First-principles data

Task: estimate the CCSD(T)//ωB97X-D3(BJ) result for the gas-phase dissociative electron attachment e⁻ + SbCl3(NMe3) → SbCl2(NMe3) + Cl⁻ (remark: not checked against measurements).
Answer: thermodynamic threshold energy at 0 K -0.02 eV

Task: estimate the DFT-LDA result for polar orthorhombic (Pca21) Hf0.5Zr0.5O2 with Sr on 3.12% of the cation sites and compensating vacancies on 1.56% of the O sites (clamped to the polar phase's (111) plane at +3% biaxial strain, in its own lowest orientation, one quasi-random Zr16Hf15SrO63 cell) (remark: not checked against measurements).
Answer: relative energy with respect to the ferroelectric Pca2_1 film 0.0 meV per formula unit

Q: What does r²SCAN+rVV10 give for the reaction HF(g) → F(surface) + 1/2 H2(g) on initially unpassivated 4H-SiC(11-20) with 29.8 nm⁻² adsorbed F (periodic surface cell, 1.07 nm² in area) (remark: this method missed its lab check on metals; a rebuilt layer, which a real surface needn't reach)?
A: The mean ΔE_rxn from zero up to this coverage is -1.24 eV.

Q: What does r²SCAN ΔSCF give for the indium-tantalum pair (In_Hf–Ta_Hf) in monoclinic hafnium oxide (P2_1/c) (charge 0, atom: In with 7 O at 2.10 to 2.38 Å, part of the defect) (remark: such values missed their lab check, which had only other elements)?
A: The ΔE_B(In 3d) relative to In_Hf (q = -1) is 0.27 eV, the initial-state contribution to the In 3d core-level shift relative to substitutional In on the Hf site in charge state -1 is 0.27 eV and the core-hole screening contribution to the In 3d binding-energy shift with respect to substitutional In_Hf with charge -1 is 0.00 eV.

Q: What does r²SCAN give for the fluorine-vacancy pair (F_O–Vac_O) in zircon-type ZrSiO4 (lowest-energy configuration for each charge state) (remark: not checked against measurements)?
A: The lowest principal value of the defect elastic dipole, q = -1, Fermi energy at the valence-band maximum (expansion positive) is -3.5 eV, the middle eigenvalue of the elastic dipole tensor, charge state -1, E_F at the valence band maximum (positive for lattice expansion) is -1.7 eV and the most positive principal value of the elastic dipole tensor for charge state -1, Fermi level pinned at the VBM (positive for an expansive defect) is 4.8 eV.

Q: What does HSE give for Vac_N-mediated C_N diffusion in boron nitride (F-43m) (path: the lowest for long-range travel, charge 0) (remark: not checked against measurements)?
A: The migration barrier is 7.38 eV, the volume of migration, defined as +∂E_m/∂p is 4.1 Å^3, the minimum ∂E_m/∂ε_biax over orientations, (001) plane, tensile strain positive is -345 meV/%, the rate of change of the diffusion barrier with equibiaxial tensile strain in the (001) plane, highest value over orientations is 178 meV/%, the lowest (signed) strain coefficient of the migration energy among orientations, under uniaxial tension along [110] is -233 meV/% and the maximum strain derivative of the migration barrier over orientations, uniaxial stress along [110] (tensile strain positive) is 175 meV/%.

Task: estimate the r²SCAN+rVV10 result for an N atom (in C2H6N; bonded to 2 C, and to Ge of the surface) of the adsorbed product of the step SiH(NMe2)3 → SiH(NMe2)2* + NMe2* on bare Ge(100), with buckled dimers (p(2×2)) (coverage 0.78 per nm²) (remark: the product may have lower forms).
Answer: distance from N to its nearest bonded C neighbour 1.44 Å, maximum N–C bond length 1.45 Å, bond length between adsorbate N and surface Ge 1.87 Å and vertical position with respect to the top non-H surface atom prior to adsorption 1.3 Å

Task: estimate the TASK on r²SCAN geometries result for arsenic-doped SnO2 (P42/mnm) with [As_Sn] = 5.7×10²⁰ cm⁻³ (2.08% of that sublattice) (neutral dopants in a periodic supercell, undoped r2SCAN lattice parameters, without SOC) (remark: the same calculation in HSE06 missed its lab check).
Answer: c-axis optical effective mass of the undoped host at the same electron density in the rigid-band approximation 0.317 m_0 and conductivity effective mass perpendicular to c (pristine host, rigid-band model, same electron density) 0.383 m_0

Task: estimate the r²SCAN result for a cadmium-on-zirconium substitution (Cd_Zr) in monoclinic zirconia (spin state with total moment 1 μB for defect charge -1 and 0 μB for defect charge -2) (remark: one charge is never the lowest (negative U); such energies were too low in their lab check).
Answer: classical (Franck-Condon) emission energy for radiative electron capture at charge -1 2.79 eV

Q: What does r²SCAN ΔSCF on r²SCAN+rVV10 geometries give for a Ta atom (bonded to 4 N, and to O of the surface) of intact adsorbed Ta(NtBu)(NMe2)3 on hydroxylated α-Al2O3(0001), with 15.3 bridging OH per nm² (coverage 0.73 per nm²) (remark: its lab check passed, but had no case like this; its calibration, in a metal, may not carry over; less sure for a transition metal in a compound)?
A: The Ta 4f7/2 core ionization energy (relative to the vacuum level of the surface with no adsorbate, calibrated using one experimental peak) is 28.52 eV.

Q: What does RPBE on rescaled r²SCAN geometries give for a freestanding 0.41-nm-thick (11-20)-oriented thin film of Cu2Al3 (P-3m1) (2-layer slab at 300 K, current in the [0001] direction) (remark: not checked against measurements)?
A: The width-normalised Sharvin conductance G_Sh/W is 3.59 G₀/nm, the ballistic Landauer conductance per cross-sectional area G/A is 0.666 ×10¹⁵ S/m², the ratio of ballistic conductance per cross-sectional area to that of the bulk is 1.09 and the CRTA conductivity divided by the bulk value at identical τ is 1.05.

Task: estimate the r²SCAN result for an In atom (bonded to 4 O; 3.57 Å from the defect) at an O vacancy holding one H (charge +1; as H on metal; the missing O was bonded to 1 In, 1 Ga and 1 Zn; nearest metals Ga at 1.9 Å, Zn at 2.2 Å, Zn at 2.7 Å, In at 3.0 Å and Ga at 3.7 Å) in amorphous oxide with a metal composition of In:Ga:Zn = 2:1:2 (remark: not checked against measurements; a learned potential made the glass; without the cell's charged background, about 0.2 eV higher per unit of positive charge; with the core hole its sign may differ).
Answer: initial-state contribution to the In 1s binding energy shift from the average over In atoms in the defect-free film 0.21 eV and initial-state In 1s core-level binding energy shift relative to the same atom in the defect-free structure 0.07 eV

Task: estimate the DD-PBE0 on HSE06 geometries result for N on O's site next to interstitial H in cubic Y2O3 (Ia-3) (charge +1, spin 1/2, about C1 symmetry, nucleus: Y with 5 O at 2.19 to 2.29 Å, 1 H at 2.43 Å and 1 N at 2.44 Å, 2.44 Å from the atom with the most spin) (remark: this charge is never the stable one; the isotropic part lacks core polarization).
Answer: isotropic hyperfine constant a of yttrium-89 -20.2 MHz and ⁸⁹Y dipolar hyperfine coupling constant T (A∥ = A_iso + 2T) -7.92 MHz

Task: estimate the HSE06 on r²SCAN geometries result for an In atom (bonded to 6 O; 2.75 Å from the defect) at interstitial H (charge +1; as a hydroxyl; nearest metals Zn at 2.4 Å, Ga at 2.6 Å, Zn at 2.6 Å, Zn at 2.7 Å and In at 2.8 Å) in amorphous In-Ga-Zn oxide (In:Ga:Zn = 5:1:6) (remark: such values missed their lab check, which had only other elements; a learned potential made the glass).
Answer: ¹¹⁵In nuclear quadrupole coupling constant (C_Q) 199 MHz

Task: estimate the ωB97X-D3(BJ) result for gaseous Ir(C2H5)CpI.
Answer: μ 5.85 D

Q: What does r²SCAN give for a Ga atom (bonded to 5 O; to 4 O without the defect; 2.39 Å from the defect) at interstitial H (charge +1; as a hydroxyl; nearest metals Ga at 2.4 Å, Ga at 2.4 Å, Ga at 2.8 Å, Zn at 2.9 Å and Ga at 3.0 Å) in amorphous oxide of Ga and Zn in the atomic ratio 5:1 (remark: not checked against measurements; a learned potential made the glass; without the cell's charged background, about 0.2 eV higher per unit of positive charge; with the core hole its sign may differ)?
A: The initial-state contribution to the Ga 1s binding energy shift from the average over Ga atoms in the defect-free film is 0.33 eV and the initial-state Ga 1s core-level binding energy shift relative to the same atom in the defect-free structure is 0.52 eV.

Task: estimate the r²SCAN+rVV10 result for the short-circuited TaN(111)/Pca2_1-Hf0.5Zr0.5O2(001)/TaN(111) heterostructure with each electrode terminated by its Ta plane (8 cation planes thick, ordered alloy, rock-salt TaN strained to fit the film, abrupt single-domain model, polarization counted from cubic fluorite, with 1/2 O removed for each outermost cation at its top interface, polarized toward the top interface, at the interface that the polarization points away from) (remark: not checked against measurements; an electrode reconstructed).
Answer: height of the first electrode layer above the film's outermost cations 2.79 Å, buckling Δz of the first electrode plane 0.13 Å, net Bader charge on the half of the electrode adjacent to the interface 4.96 e/nm², average net charge on the film's outermost oxygen atoms from Bader analysis -1.35 e and furthest extent of the film's oxygen beyond its last cation layer towards the electrode 1.56 Å

Task: estimate the optB86b-vdW on r²SCAN geometries result for Mg migration by the vacancy mechanism in Ta2AlC (P63/mmc) (on Al's site, paired with a vacancy of Al) (remark: not checked against measurements).
Answer: solute–vacancy binding energy (positive = attractive) -0.06 eV

Task: estimate the GGA-PBEsol result for Ti in place of Ru at the Σ = 9 (221) symmetric tilt grain boundary (tilt axis [1-10]) in CsCl-type RuAl (1 solute atom per 0.80 nm²) (remark: not checked against measurements).
Answer: lowest segregation energy, referenced to a substitutional site in bulk RuAl (negative values favour segregation) -0.96 eV

Task: estimate the r²SCAN-D4//ωB97X-D3(BJ) result for Pt(PF3)3 + CH3CH2I → Pt(C2H5)I(PF3)3 (gas phase, oxidative addition) (remark: the same calculation in ωB97M-V missed its lab check on activation energies; backside and radical paths weren't searched).
Answer: singlet TS enthalpy relative to isolated reactants (T = 298 K) 85.9 kJ/mol

Task: estimate the r²SCAN-D4/SMD//B3LYP-D4 result for HCl-mediated In–As bond scission in the InAs model cluster In(OH)2(H2O)-AsH2 in water (explicit solvation by 3 extra waters, 1 molar etchant in preassociated form, bond from metal to entering group formed first) (remark: this method missed its lab check; in ωB97M-V/SMD it lies below a neighboring minimum, so is no barrier from that side; includes the metal's uptake of water; the metal may hold too few waters).
Answer: Gibbs energy ΔG of the In–As bond-breaking transition state TS3 at 25 °C referenced to infinitely separated reactants -23.0 kJ/mol

Q: What does optB88-vdW//rev-vdW-DF2 give for the reaction Ir(C2H4)2(Cp)* → Ir(C2H4)(Cp)* + C2H4* on Ir(111) precovered with 5.0 O per nm² (1.61 nm² cell) (remark: the same calculation in rev-vdW-DF2 missed its lab check on clean surfaces' barriers; the clean surface's value is doubtful)?
A: The E_TS(covered) − E_TS(clean), both relative to the gas phase is 0.14 eV.

Q: What does HSE06 ΔSCF on r²SCAN+rVV10 geometries give for a C atom (bonded to 3 H and C; one of 2 alike) of intact adsorbed Mg(EtCp)2 on α-cristobalite SiO2(101) with 4.9 single silanols per nm² (coverage 0.61 per nm²) (remark: not checked against measurements)?
A: The core-level C 1s binding-energy shift (relative to C bonded to 3 H and C in gaseous Mg(EtCp)2, a mean over 2 such atoms) is -0.83 eV.

Q: What does GGA-PBEsol give for polar orthorhombic (Pca21) ZrO2 with Ga on 6.25% of the cation sites and compensating vacancies on 1.56% of the O sites ((111) thin film, in-plane biaxial strain +1%, one Zr30Ga2O63 quasirandom supercell, homogeneous ferroelectric switching along the polar/spacer layer-exchange path) (remark: the same calculation in r2SCAN+rVV10 missed its lab check; real films switch at far lower fields)?
A: The intrinsic coercive field for forward switching, from the steepest slope of the energy path is 4.9 MV/cm and the backward intrinsic coercive field (maximum-slope estimate from the switching path) is 2.9 MV/cm.